DFT results

| formula | space group | theory | remark | result |
|---|---|---|---|---|
| AlCl6Hg2Li | P1 | r2SCAN+rVV10 | - | volume 25.4 Å³/atom |
| KMoO3 | Pm-3m | r²SCAN | - | density 5.06 g/cm³; energy above competing phases -1 meV/atom; cohesive energy 5.23 eV/atom; states at Fermi level 0.21 per eV per atom |
| Be2Al2S5 | P1 | r2SCAN, of the electrons alone | - | refractive index 2.181; birefringence 0.012 |
| B4CdLi4 | P-3m1 | r²SCAN | - | formation energy -0.20 eV/atom |
| CdSb4Zn | F222 | r2SCAN+rVV10 | without LO-TO splitting | highest zone-center phonon frequency 179 cm-1 |
| AcClO2Pb | Cmcm | r²SCAN | - | electronic permittivity 4.39; lowest optical vibration at Γ 74 cm⁻¹; highest vibration at Γ, with the longitudinal shift 523 cm⁻¹; mean frequency of the polar vibrations 128 cm⁻¹ |
| HfSnTh | P4/nmm | anisotropic Eliashberg theory in PBEsol | - | superconducting temperature by anisotropic Eliashberg theory 0.0 K |
| PtZnSn | F-43m | GGA-PBEsol | - | volume 19.3 Å³/atom |
| Cu3Pd4Zn | Im-3m | r²SCAN | - | resistivity at 300 K of a square wire 8 nm wide in r2SCAN 27.5 μΩ cm |
| Lu2TeO6 (lutetium tellurate) | P42/mnm | HSE | without LO-TO splitting | highest zone-center phonon frequency 781 cm-1 |
| F3LiMg | Pna21 | r2SCAN, of the electrons alone, at long wavelengths | - | refractive index 1.406; birefringence 0.000 |
| Li2BaSiSe4 | I-42m | r²SCAN | - | net magnetic moment 0.00 μB/atom |
| BaBi2Pd | P4/nmm | r2SCAN+rVV10 | - | formation energy -0.67 eV/atom |
| HgSe3Si | P42/mnm | G0W0@r2SCAN (with r2SCAN's spin-orbit coupling added) | - | calculated least direct gap by G0W0 with spin-orbit coupling 2.60 eV; calculated excess of the least direct gap over the band gap by G0W0 with spin-orbit coupling 0.09 eV |
| Sn(OH)Cl (stannous hydroxychloride) | C2/m | r2SCAN+rVV10 | - | net magnetic moment 0.00 μB/atom |
| Li4FeSb2 | Cm | r²SCAN | - | volume 19.0 Å³/atom |